- LiNbO3 (lithium metaniobate) (space group #161), LiNbO3-type, uniaxial strain perpendicular to (0001), lateral lattice parameters fixed: RPBE true tensile stress at 1.2% strain 2.21 GPa, true tensile stress at 3% strain 5.25 GPa, true tensile stress at 6% strain 9.59 GPa, true tensile stress at 9% strain 13.0 GPa
- Si (elemental silicon) (space group #227), ordered O-for-Si substitution (1 per 16 Si sites), Si15O, Imm2, net charge 0, tensile axis [111], other σij = 0: DFT-PBEsol (remark: the cell distorts with no load, and only one orientation of that was followed) true tensile stress at 15% strain 15.6 GPa, true tensile stress at 17.5% strain 16.4 GPa, true tensile stress at 18.6% strain 16.5 GPa, true tensile stress at 20% strain 16.4 GPa, true tensile stress at 22.5% strain 15.2 GPa